First-principles data

Q: What does HSE06@PBE give for Ga8Se7S [P3m1]?
A: The theoretical band gap is 1.53 eV.

Task: estimate the PBE result for Ba$_2$TiRuO$_6$ [#123] ((100) in-plane biaxial strain of +1.5%) (remark: doubtful).
Answer: largest spin moment on one atom 0.439 μB

Q: What does B3LYP give for ScBN$_2$ [#33]?
A: The theoretical smallest direct gap is 3.543 eV.

Q: What does PBE give for Mo$_2$CoS$_4$ [#12] ((010) in-plane biaxial strain of -0.75%)?
A: The longest distance from Mo to its first shell of neighbours is 2.961 Å and the strain normal to the (010) plane is 0.487 %.

Task: estimate the HSEsol result for InB$_3$P$_4$ [#215].
Answer: theoretical smallest direct gap 0.502 eV

Q: What does PBEsol give for SnSi2CGe2 [P3m1] (at 15 GPa)?
A: The volume is 16.8 Å³/atom.

Task: estimate the PBE+D3(BJ) result for calcium diiodide (CaI$_2$) [#186].
Answer: theoretical band gap 3.41 eV
Experiment gives CaI2 (P-3m1) a band gap of 6.0 eV.

Task: estimate the SevenNet-l3i5 (machine-learned potential) result for BIT (Bi$_4$Ti$_3$O$_{12}$) [#12].
Answer: formation energy -2.08 eV/atom

Task: estimate the PBE result for BaMnPBi [I4/mmm].
Answer: volume 27.6 Å³/atom

Task: estimate the PBEsol result for NbP [P-6m2].
Answer: volume 15.6 Å³/atom

Task: estimate the PBEsol result for Mo$_7$Co [#65].
Answer: volume 14.8 Å³/atom

Q: What does MACE-MPA-0 (machine-learned potential) give for Ga$_4$C [#166]?
A: The formation energy is 0.37 eV/atom.

Q: What does PBEsol give for lithium bisulfide (LiHS) [#40] (+4.5% [001]/[010] shear strain)?
A: The lowest optical phonon at the zone centre (negative if imaginary) is -39.68 cm⁻¹, the mean electronic relative permittivity is 3.284 and the long-wavelength refractive index (mean over directions) is 1.812.

Q: What does PBE give for La$_2$Ni$_3$Ga$_9$ [#63]?
A: The net magnetic moment is 0.00 μB/atom.

Q: What does LAK give for a 2D sheet of BiSb$_3$S$_3$Te$_3$ (isotropic in-plane strain of +6%) (remark: doubtful)?
A: The ionization energy is 5.17 eV.

Task: estimate the PBEsol result for BaSrO$_2$ [#166] ((11$\bar{2}$0) in-plane biaxial strain of -2.4%).
Answer: volume 18.3 Å³/atom

Task: estimate the vdW-DF-C09 result for Fe$_2$InO$_4$ [#166] ((0001) in-plane biaxial strain of +3%).
Answer: density of states within about 0.2 eV of the Fermi level 0.573 states/eV per atom, spin polarisation near the Fermi level -88.86 % and largest spin moment on one atom 3.857 μB

Task: estimate the revPBE result for HfZrNbN$_3$ [#44].
Answer: volume 11.8 Å³/atom

Task: estimate the PET-OMat-S (machine-learned potential) result for Cu$_2$TlSe$_2$ [#139] (+1.5% [100] uniaxial strain).
Answer: energy relative to the unstrained cell 0.753 meV/atom and uniaxial stress, positive in tension 0.749 GPa

Q: What does MACE-MPA-0 (machine-learned potential) give for TiTaO$_4$ [#113] ((001) in-plane biaxial strain of -2.25%)?
A: The energy relative to the unstrained cell is 10.63 meV/atom and the mean in-plane stress, positive in tension is -6.712 GPa.

Task: estimate the LDA result for parkerite-type Pd$_3$Bi$_2$Se$_2$ ((100) in-plane biaxial strain of +1%).
Answer: volume 21.2 Å³/atom

Q: What does r²SCAN give for WMoPt2 [Pm] (+4.5% uniaxial strain along [001], other dimensions held)?
A: The density of states within about 0.2 eV of the Fermi level is 0.760 states/eV per atom, the energy relative to the unstrained cell is 37.36 meV/atom and the uniaxial stress, positive in tension is 15.81 GPa.

Task: estimate the GW (G₀W₀@PBEsol) result for antimony(III) sulfide (Sb$_2$S$_3$) [#166].
Answer: theoretical band gap 0.39 eV
In the lab, Sb2S3 (orthorhombic, Pnma) shows a band gap of 1.72 eV (298 K, direct).

Q: What does PET-MAD-S 1.6 (machine-learned potential) give for La2BiF2Cl [P4mm]?
A: The lowest optical phonon at the zone centre (negative if imaginary) is 51.96 cm⁻¹.